Within r2SCAN+rVV10 with HSE06 band edges, Ni(111) on LaGaO3(120) (orthorhombic perovskite structure) (remark: the interface didn't stay intact) is found to have an electron barrier height of 2.51 eV. Within r2SCAN with HSE06 band edges, Mo3Ga on Ge(110) (remark: this method failed its lab check) is found to have an electron barrier height of 0.53 eV and a hole barrier height of 0.13 eV. Rb2PtCl6(110)/c-BN(110) was studied in r2SCAN+rVV10 with HSE06 band edges, where its hole barrier from the film into the substrate equals -0.49 eV and its electron barrier from the substrate into the film equals -3.27 eV. Within r2SCAN+rVV10, a NiTe2(0001)/MgAl2Se4(0001) junction (remark: this method failed a lab check: work of separation) is found to have an ideal work of separation (W_sep) of 0.27 J m⁻². a film of crystalline TiW on a-HfO2, interfacial oxygen 4.5 nm⁻² was studied in r²SCAN (remark: a learned potential made the glass; this method failed its lab check), where its effective workfunction Φ_eff equals 3.684 eV. LaSi2 on SiGe(110) was studied in r²SCAN, where its interfacial energy per unit area (γ_int) equals 0.87 J m⁻². a Ti2AlN(0001)/CoSi2(111) junction was studied in r2SCAN+rVV10, where its ideal work of separation (W_sep) equals 4.76 J m⁻², its shortest interfacial contact distance equals 2.39 Å and its work function of the film minus that of the substrate equals -0.25 eV. Within r2SCAN+rVV10, the Rh(100)/1L arsenene junction (remark: the sheet didn't stay whole) is found to have an unrelaxed interfacial cleavage energy of 2.725 J m⁻², an interfacial spacing of 2.027 Å, a WF of the contact of 5.194 eV and a vacuum level with the sheet relative to that without it of -0.548 eV.